Calculated properties

Im-3m Fe(110) on Cmc21 WP2(010) by r2SCAN+rVV10 -> W_sep 3.15 J m-2, shortest film–substrate distance 2.12 Å, contact potential difference Φ(film) − Φ(substrate) -0.03 eV